Crystal & Case & Theory & Remark & Result \\
\hline
a-HfO₂ with a surface OH coverage of 6.7 per nm² & reaction [C4H9S]* + ZrCp(NMe2)3 → NMe2* + [C4H9S]Zr(C5H5)(NMe2)2 (ZrCp(NMe2)3 = (cyclopentadienyl)tris(dimethylamido)zirconium) at a full inhibitor layer of butanethiol (bound by BuSH + OH* → C4H9S* + H2O; 3.3 per nm²), surface cell area 1.19 nm², p = 10 Pa & transition-state theory on rev-vdW-DF2//r2SCAN+rVV10 & not checked against measurements; from a constrained structure, not a true saddle; one patch of a glass that a learned potential made; with estimated vibrations & Arrhenius activation energy of the reaction from the adsorbed state (250 °C) 1.40 eV; log10 of the rate constant of the reaction from the adsorbed state in s⁻¹ (250 °C) -3.8; log10 of the reverse rate constant in s⁻¹ (250 °C) 2.9; log10 of the reaction probability per collision (250 °C) -17.4 \\
dried a-SiO₂ with strained, exposed Si sites and 1.4 free OH/nm² & reaction O-H* + Hf(NMe2)4 → O-Hf(NMe2)3* + HNMe2 (Hf(NMe2)4 = tetrakis(dimethylamido)hafnium) at a full inhibitor layer of aniline (bound by aniline → C6H6N* + H*; 1.4 per nm²), surface cell area 1.45 nm², p = 10 Pa & transition-state theory on optB88-vdW//r2SCAN+rVV10 & not checked against measurements; from a constrained structure, not a true saddle; one patch of a glass that a learned potential made; the slab has a lower form; with estimated vibrations & Arrhenius activation energy of the reaction from the adsorbed state (250 °C) 0.72 eV; log10 of the rate constant of the reaction from the adsorbed state in s⁻¹ (250 °C) 6.2; log10 of the reverse rate constant in s⁻¹ (250 °C) 7.8; log10 of the reaction probability per collision (250 °C) 0.0 \\
pristine TiN(100) & reaction [C2H2N3]* + Mo(CO)6 → [C2H2N3]Mo(CO)5* + CO at a full inhibitor layer of 1,2,4-triazole (bound by triazole → C2H2N3* + ½ H2; 5.6 per nm²), surface cell area 1.78 nm², p = 10 Pa & transition-state theory on optB88-vdW//r2SCAN+rVV10 & not checked against measurements; from a constrained structure, not a true saddle; with estimated vibrations & Arrhenius activation energy of the reaction from the adsorbed state (250 °C) 1.10 eV; log10 of the rate constant of the reaction from the adsorbed state in s⁻¹ (250 °C) 0.0; log10 of the reverse rate constant in s⁻¹ (250 °C) 4.8; log10 of the reaction probability per collision (250 °C) -10.3 \\
pristine Cu(111) & reaction Ru(tmm)(CO)3 → Ru(CO)3* + tmm* (Ru(tmm)(CO)3 = tricarbonyl(trimethylenemethane)ruthenium) at a full inhibitor layer of octylphosphonic acid (bound by OctPO3H2 → PC8H18O3* + ½ H2; 5.4 per nm²), surface cell area 1.48 nm², p = 10 Pa & transition-state theory on r2SCAN+rVV10 & not checked against measurements; a structure isn't fully relaxed; a surface atom is drawn up, over an unknown barrier; from a constrained structure, not a true saddle; its electronic state is in doubt; the inhibitors move aside, over an unknown barrier; with estimated vibrations & Arrhenius activation energy of the reaction from the adsorbed state (250 °C) 4.66 eV; log10 of the prefactor of the reaction from the adsorbed state in s⁻¹ (250 °C) 13.3; log10 of the rate constant of the reaction from the adsorbed state in s⁻¹ (250 °C) -31.6; log10 of the reaction probability per collision (250 °C) -47.0 \\
pristine W(110) & reaction HfCl4 → HfCl3* + Cl* at a full inhibitor layer of pinacolborane (bound by HBpin → BC6H12O2* + ½ H2; 2.7 per nm²), surface cell area 1.48 nm², p = 10 Pa & transition-state theory on optB88-vdW//r2SCAN+rVV10 & not checked against measurements; from a constrained structure, not a true saddle; the inhibitors move aside, over an unknown barrier; the top may be a constrained point on the way into the layer; with estimated vibrations & Arrhenius activation energy of the reaction from the adsorbed state (250 °C) 1.10 eV; log10 of the rate constant of the reaction from the adsorbed state in s⁻¹ (250 °C) 1.0; log10 of the reverse rate constant in s⁻¹ (250 °C) 5.6; log10 of the forward rate per site in s⁻¹, ignoring the reverse reaction (250 °C) -6.8 \\
pristine Ru(0001) & reaction CoCp2 → C10H9Co* + H* (by C-H scission; CoCp2 = bis(cyclopentadienyl)cobalt) at a full inhibitor layer of acetylacetone (enol) (bound by Hacac → C5H7O2* + ½ H2; 2.5 per nm²), surface cell area 1.57 nm², p = 10 Pa & transition-state theory on rev-vdW-DF2//r2SCAN+rVV10 & not checked against measurements; an unconfirmed saddle; the inhibitors move aside, over an unknown barrier; with estimated vibrations & Arrhenius activation energy of the reaction from the adsorbed state (250 °C) 0.75 eV; log10 of the rate constant of the reaction from the adsorbed state in s⁻¹ (250 °C) 4.5; log10 of the reverse rate constant in s⁻¹ (250 °C) 9.3; log10 of the reaction probability per collision (250 °C) -4.4 \\